Calculated properties

amorphous In-Ga mixed oxide with a molar In-to-Ga ratio of 3:1, In atom (bonded to 5 O at 2.05 to 2.46 Å), defect-free, melt-quenched sample 6 by LAK on r2SCAN geometries (remark: such values missed their lab check, which had only other elements; a learned potential made the glass; the sign means little, as η is near 1) → ¹¹⁵In quadrupole coupling C_Q (eQV_zz/h) -96 MHz
amorphous In-Ga mixed oxide with a molar In-to-Ga ratio of 1:1, In atom (with a share of the trapped electrons; neighbours O at 2.09, 2.13, 2.16 and 2.33 Å; nearest metal In at 3.02 Å; 4.16 Å from the defect) at interstitial H (charge -1; as a hydroxyl; nearest metals Ga at 2.3 Å, In at 2.6 Å, In at 2.7 Å, Ga at 2.7 Å and Ga at 2.7 Å) by r2SCAN (remark: such values missed their lab check, which had only other elements; a learned potential made the glass; metals trap two of the electrons, and in HSE06 such forms are almost never as stable as charge +1; includes a lasting rearrangement of the glass; the sign means little, as η is near 1) → ¹¹⁵In quadrupole coupling C_Q (eQV_zz/h) 198 MHz, quadrupole asymmetry parameter η 0.95
amorphous-phase In2O3, In atom (bonded to 5 O; 3.92 Å from the defect) at interstitial H (charge -1; as a hydroxyl; nearest metals In at 2.7 Å, In at 2.8 Å, In at 2.9 Å, In at 3.2 Å and In at 3.7 Å) by r2SCAN (remark: such values missed their lab check, which had only other elements; a learned potential made the glass; metals trap two of the electrons, and in HSE06 such forms are almost never as stable as charge +1) → ¹¹⁵In quadrupole coupling C_Q (eQV_zz/h) -142 MHz, quadrupole asymmetry parameter η 0.42
amorphous In-Zn mixed oxide with a molar In-to-Zn ratio of 5:1, In atom (bonded to 6 O; 3.84 Å from the defect) at an O vacancy holding one H (charge -1; as H on metal; the missing O was bonded to 3 In; nearest metals In at 1.7 Å, In at 1.9 Å, In at 2.3 Å, Zn at 3.0 Å and In at 3.8 Å) by HSE06 on r2SCAN geometries (remark: such values missed their lab check, which had only other elements; a learned potential made the glass; it may ionize in a larger cell; metals trap two of the electrons, and in HSE06 such forms are almost never as stable as charge +1) → ¹¹⁵In quadrupole coupling C_Q (eQV_zz/h) -168 MHz